Calculated properties

Formula	Symmetry	Case	Theory	Result
As2Te2S	P21/c, No. 14	-	HSE06	calculated band gap 1.21 eV
UCoAl4	P-62m	-	r2SCAN	mean energy of a set of vacancies 1.33 eV
MnP-type IrSi	Pnma	(011) surface, sites: 1	RPA, on RPBE's structures	adsorption energy of CO in the RPA -1.02 eV
LiNb8Rh23	P4/mmm	-	r2SCAN	energy of formation -0.54 eV/atom